Simulation summary

Mn2Co4AlGe (space group R-3m, no. 166) by DFT (r2SCAN) => manganese site moment 3.01 μ_B, aluminum site moment -0.10 μ_B, germanium site moment -0.05 μ_B
LiNpHfS4 (space group Imma) by DFT (r2SCAN) => neptunium site moment 3.57 μ_B, hafnium site moment 0.05 μ_B